* Si adatom on the Si-terminated (011) surface of MnP-type IrSi, unreconstructed surface, lowest-energy termination: RPBE + transition-state theory with r2SCAN vibrations (remark: the same calculation in r2SCAN missed its lab check on pure metals' adatoms; the perfect crystal would probably distort at 0 K; the crystal distorts easily, so it may depend on the cell; may not be converged with the cell's size) lg(δD) for surface mass transport, δD in cm³/s, T = 100 °C, across [100], stoichiometric crystal -27.0, lg(δD) for surface mass transport, δD in cm³/s, T = 300 °C, across [100], stoichiometric crystal -21.1, lg(δD) for surface mass transport, δD in cm³/s, T = 400 °C, across [100], stoichiometric crystal -19.5